DFT-LDA predicts that orthorhombic AgBaTe3Y (Cmcm, orthorhombic) has a computed min. direct gap of 0.909 eV.

HISS predicts that BiCrCl6 (C2) (spins 120° spiral) has a magnetic moment per atom of 0.00 Bohr magnetons per atom.